Simulation summary

At the r2SCAN+rVV10 level, atomic H adsorbed on Ge(110), with one H on each top Ge atom (coverage 0.74 per nm²) (remark: at best metastable, as a reacted form is lower in r2SCAN+rVV10; a bond of the surface opens) shows a shortest H-Ge bond length between adsorbate and surface of 1.53 Å.